According to r2SCAN meta-GGA, an In atom (bonded to 4 O and 1 H; to 5 O without the defect; 1.83 Å from the defect) at an O vacancy holding one H (charge -1; as H on metal; the missing O was bonded to 2 In, 1 Ga and 1 Zn; nearest metals Ga at 1.8 Å, In at 1.9 Å, Zn at 2.6 Å, In at 3.0 Å and Ga at 3.6 Å) in amorphous oxide with a metal composition of In:Ga:Zn = 1:3:2 (remark: such values missed their lab check, which had only other elements; a learned potential made the glass; it may ionize in a larger cell; metals trap two of the electrons, and in HSE06 such forms are almost never as stable as charge +1) has a quadrupole coupling C_Q of ¹¹⁵In of 181 MHz and a field-gradient asymmetry η of 0.65. According to LAK on r2SCAN geometries, an In atom (bonded to 5 O; 3.54 Å from the defect) at interstitial H (charge +1; as a hydroxyl; nearest metals Ga at 2.4 Å, Zn at 2.6 Å, In at 2.7 Å, Ga at 2.8 Å and In at 2.9 Å) in amorphous In-Ga-Zn oxide (In:Ga:Zn = 2:2:1) (remark: such values missed their lab check, which had only other elements; a learned potential made the glass) has a quadrupole coupling C_Q of ¹¹⁵In of 321 MHz. According to r2SCAN meta-GGA, an In atom (bonded to 6 O; 3.76 Å from the defect) at interstitial H (charge +1; as a hydroxyl; nearest metals Ga at 2.4 Å, Zn at 2.4 Å, Zn at 2.5 Å, Zn at 2.8 Å and Ga at 2.9 Å) in amorphous InGaZnO4 (remark: such values missed their lab check, which had only other elements; a learned potential made the glass) has a quadrupole coupling C_Q of ¹¹⁵In of 137 MHz and a field-gradient asymmetry η of 0.06. At the HSE06 on r2SCAN geometries level, an In atom (bonded to 5 O; 3.14 Å from the defect) at interstitial H (charge -1; as a hydroxyl; nearest metals In at 2.4 Å, In at 2.6 Å, In at 2.6 Å, In at 2.9 Å and In at 3.0 Å) in amorphous In-Zn mixed oxide with a molar In-to-Zn ratio of 5:1 (remark: such values missed their lab check, which had only other elements; a learned potential made the glass; it may ionize in a larger cell; metals trap two of the electrons, and in HSE06 such forms are almost never as stable as charge +1; includes a lasting rearrangement of the glass) shows a quadrupole coupling C_Q of ¹¹⁵In of 268 MHz. According to LAK on r2SCAN geometries, an In atom (bonded to 6 O; 2.92 Å from the defect) at interstitial H (charge -1; as a hydroxyl; nearest metals In at 2.5 Å, In at 2.7 Å, Zn at 2.8 Å, Zn at 2.8 Å and In at 2.9 Å) in amorphous oxide with a metal composition of In:Ga:Zn = 2:1:1 (remark: such values missed their lab check, which had only other elements; a learned potential made the glass; the structure isn't a minimum in HSE06; metals trap two of the electrons, and in HSE06 such forms are almost never as stable as charge +1; includes a lasting rearrangement of the glass; the sign means little, as η is near 1) has a quadrupole coupling C_Q of ¹¹⁵In of 89 MHz. According to r2SCAN meta-GGA, an In atom (bonded to 5 O; 3.37 Å from the defect) at an O vacancy holding one H (charge -1; as H on metal; the missing O was bonded to 3 Ga; nearest metals Ga at 2.1 Å, Ga at 2.2 Å, Ga at 2.3 Å, Ga at 3.1 Å and Ga at 3.7 Å) in amorphous In-Ga mixed oxide with a molar In-to-Ga ratio of 1:5 (remark: such values missed their lab check, which had only other elements; a learned potential made the glass; metals trap two of the electrons, and in HSE06 such forms are almost never as stable as charge +1; includes a lasting rearrangement of the glass; the sign means little, as η is near 1) has a quadrupole coupling C_Q of ¹¹⁵In of 207 MHz and a field-gradient asymmetry η of 0.92. At the r2SCAN meta-GGA level, an In atom (bonded to 6 O; 3.85 Å from the defect) at an O vacancy holding two H (charge 0; as two H on metals; the missing O was bonded to 1 In, 1 Ga and 2 Zn; nearest metals Ga at 1.9 Å, Zn at 2.1 Å, Zn at 2.1 Å, In at 2.4 Å and Zn at 3.3 Å) in amorphous oxide with a metal composition of In:Ga:Zn = 2:1:3 (remark: such values missed their lab check, which had only other elements; a learned potential made the glass) shows a quadrupole coupling C_Q of ¹¹⁵In of -261 MHz and a field-gradient asymmetry η of 0.70. According to r2SCAN meta-GGA, an In atom (bonded to 5 O; to 6 O without the defect; 2.07 Å from the defect) at an O vacancy (charge 0; the missing O was bonded to 4 In; nearest metals In at 1.6 Å, In at 2.1 Å, In at 2.1 Å and In at 2.7 Å) in amorphous In2O3 (remark: such values missed their lab check, which had only other elements; a learned potential made the glass; it may ionize in a larger cell) has a quadrupole coupling C_Q of ¹¹⁵In of -140 MHz and a field-gradient asymmetry η of 0.10. At the HSE06 on r2SCAN geometries level, an In atom (bonded to 6 O; 2.52 Å from the defect) at an O vacancy holding one H (charge +1; as H on metal; the missing O was bonded to 3 In; nearest metals In at 2.0 Å, In at 2.3 Å, In at 2.5 Å, Zn at 3.6 Å and In at 3.7 Å) in amorphous oxide with a metal composition of In:Ga:Zn = 3:1:2 (remark: such values missed their lab check, which had only other elements; a learned potential made the glass) shows a quadrupole coupling C_Q of ¹¹⁵In of -264 MHz. At the r2SCAN meta-GGA level, an In atom (bonded to 4 O; to 6 O without the defect; 2.65 Å from the defect) at an O vacancy (charge +2; the missing O was bonded to 2 In and 2 Zn; nearest metals In at 2.1 Å, Zn at 2.6 Å, Zn at 2.6 Å, In at 2.7 Å and Zn at 3.2 Å) in amorphous In-Zn mixed oxide with a molar In-to-Zn ratio of 1:3 (remark: such values missed their lab check, which had only other elements; a learned potential made the glass; includes a lasting rearrangement of the glass) shows a quadrupole coupling C_Q of ¹¹⁵In of 134 MHz and a field-gradient asymmetry η of 0.27. According to r2SCAN meta-GGA, an In atom (bonded to 5 O; 2.95 Å from the defect) at an O vacancy (charge 0; the missing O was bonded to 3 In; nearest metals In at 2.0 Å, In at 2.1 Å, In at 2.3 Å, In at 2.9 Å and Zn at 3.2 Å) in amorphous oxide with a metal composition of In:Ga:Zn = 10:1:1 (remark: such values missed their lab check, which had only other elements; a learned potential made the glass; it may ionize in a larger cell) has a quadrupole coupling C_Q of ¹¹⁵In of -165 MHz and a field-gradient asymmetry η of 0.86. At the r2SCAN meta-GGA level, an In atom (bonded to 6 O; 3.42 Å from the defect) at interstitial H (charge -1; as a hydroxyl; nearest metals In at 2.7 Å, In at 2.8 Å, In at 2.9 Å, Ga at 2.9 Å and Zn at 3.1 Å) in amorphous oxide with a metal composition of In:Ga:Zn = 3:1:1 (remark: such values missed their lab check, which had only other elements; a learned potential made the glass; it may ionize in a larger cell; metals trap two of the electrons, and in HSE06 such forms are almost never as stable as charge +1; includes a lasting rearrangement of the glass) shows a quadrupole coupling C_Q of ¹¹⁵In of -143 MHz and a field-gradient asymmetry η of 0.31. According to HSE06 on r2SCAN geometries, an In atom (bonded to 6 O at 2.09 to 2.42 Å) in amorphous oxide with a metal composition of In:Ga:Zn = 4:2:3 (quenched structure 3, no defects) (remark: such values missed their lab check, which had only other elements; a learned potential made the glass) has a quadrupole coupling C_Q of ¹¹⁵In of 101 MHz. According to r2SCAN meta-GGA, an In atom (bonded to 6 O at 2.07 to 2.55 Å) in amorphous oxide with a metal composition of In:Ga:Zn = 4:1:1 (quenched structure 4, no defects) (remark: such values missed their lab check, which had only other elements; a learned potential made the glass) has a quadrupole coupling C_Q of ¹¹⁵In of -186 MHz and a field-gradient asymmetry η of 0.17. At the LAK on r2SCAN geometries level, an In atom (bonded to 5 O at 2.04 to 2.57 Å) in amorphous In-Ga mixed oxide with a molar In-to-Ga ratio of 3:1 (quenched structure 4, no defects) (remark: such values missed their lab check, which had only other elements; a learned potential made the glass; the sign means little, as η is near 1) shows a quadrupole coupling C_Q of ¹¹⁵In of 351 MHz. At the r2SCAN meta-GGA level, an In atom (bonded to 6 O; 3.56 Å from the defect) at an O vacancy holding two H (charge 0; as two H on metals; the missing O was bonded to 1 In and 3 Zn; nearest metals Zn at 1.9 Å, Zn at 1.9 Å, In at 2.1 Å, Zn at 2.2 Å and In at 3.6 Å) in amorphous oxide with a metal composition of In:Ga:Zn = 5:1:6 (remark: such values missed their lab check, which had only other elements; a learned potential made the glass; the sign means little, as η is near 1) shows a quadrupole coupling C_Q of ¹¹⁵In of -169 MHz and a field-gradient asymmetry η of 1. At the r2SCAN meta-GGA level, an In atom (bonded to 6 O at 2.07 to 2.51 Å) in amorphous In-Ga-Zn oxide (In:Ga:Zn = 2:1:2) (defect-free, quenched sample 2) (remark: such values missed their lab check, which had only other elements; a learned potential made the glass) shows a quadrupole coupling C_Q of ¹¹⁵In of -301 MHz and a field-gradient asymmetry η of 0.88. At the r2SCAN meta-GGA level, an In atom (bonded to 5 O; 3.77 Å from the defect) at interstitial H (charge -1; as H on metal; nearest metals Zn at 1.7 Å, Ga at 1.7 Å, Zn at 2.8 Å, Zn at 2.9 Å and Ga at 3.1 Å) in amorphous oxide with a metal composition of In:Ga:Zn = 5:1:3 (remark: such values missed their lab check, which had only other elements; a learned potential made the glass; usually not the lowest form at this charge; includes a lasting rearrangement of the glass) shows a quadrupole coupling C_Q of ¹¹⁵In of -406 MHz and a field-gradient asymmetry η of 0.51. At the HSE06 on r2SCAN geometries level, an In atom (bonded to 5 O; to 6 O without the defect; 2.93 Å from the defect) at interstitial H (charge -1; as H on metal; nearest metals Ga at 1.5 Å, Ga at 2.1 Å, In at 2.8 Å, Ga at 2.8 Å and In at 2.9 Å) in amorphous In-Ga mixed oxide with a molar In-to-Ga ratio of 1:2 (remark: such values missed their lab check, which had only other elements; a learned potential made the glass; usually not the lowest form at this charge; the sign means little, as η is near 1) shows a quadrupole coupling C_Q of ¹¹⁵In of -249 MHz. According to HSE06 on r2SCAN geometries, an In atom (bonded to 4 O; to 5 O without the defect; 2.13 Å from the defect) at an O vacancy (charge +2; the missing O was bonded to 3 In; nearest metals In at 2.1 Å, In at 2.3 Å, In at 2.9 Å, Zn at 2.9 Å and Zn at 3.1 Å) in amorphous In-Zn mixed oxide with a molar In-to-Zn ratio of 1:5 (remark: such values missed their lab check, which had only other elements; a learned potential made the glass; includes a lasting rearrangement of the glass) has a quadrupole coupling C_Q of ¹¹⁵In of -296 MHz. At the LAK on r2SCAN geometries level, an In atom (bonded to 6 O; 3.53 Å from the defect) at an O vacancy holding two H (charge +2; as one H on metal and a hydroxyl; the missing O was bonded to 1 In and 3 Zn; nearest metals Zn at 1.9 Å, Zn at 2.0 Å, Zn at 2.4 Å, In at 2.6 Å and Ga at 3.1 Å) in amorphous oxide with a metal composition of In:Ga:Zn = 1:1:4 (remark: such values missed their lab check, which had only other elements; a learned potential made the glass) shows a quadrupole coupling C_Q of ¹¹⁵In of 109 MHz. According to LAK on r2SCAN geometries, an In atom (bonded to 6 O; 3.46 Å from the defect) at interstitial H (charge -1; as a hydroxyl; nearest metals Zn at 2.6 Å, In at 2.7 Å, In at 2.8 Å, Zn at 2.9 Å and In at 3.1 Å) in amorphous In-Zn mixed oxide with a molar In-to-Zn ratio of 2:1 (remark: such values missed their lab check, which had only other elements; a learned potential made the glass; it may ionize in a larger cell; metals trap two of the electrons, and in HSE06 such forms are almost never as stable as charge +1) has a quadrupole coupling C_Q of ¹¹⁵In of 230 MHz. According to r2SCAN meta-GGA, an In atom (neighbours O at 2.07, 2.12, 2.21, 2.23, 2.24 and 2.40 Å; nearest metal Ga at 3.03 Å; 2.66 Å from the defect) at interstitial H (charge +1; as a hydroxyl; nearest metals In at 2.7 Å, Ga at 2.9 Å, In at 2.9 Å, Ga at 3.2 Å and Ga at 3.3 Å) in amorphous In-Ga-Zn oxide (In:Ga:Zn = 1:2:1) (remark: such values missed their lab check, which had only other elements; a learned potential made the glass; includes a lasting rearrangement of the glass; the sign means little, as η is near 1) has a quadrupole coupling C_Q of ¹¹⁵In of 173 MHz and a field-gradient asymmetry η of 0.89. According to HSE06 on r2SCAN geometries, an In atom (bonded to 5 O at 2.01 to 2.35 Å) in amorphous In-Zn mixed oxide with a molar In-to-Zn ratio of 1:1 (quenched structure 2, no defects) (remark: such values missed their lab check, which had only other elements; a learned potential made the glass; the sign means little, as η is near 1) has a quadrupole coupling C_Q of ¹¹⁵In of 245 MHz.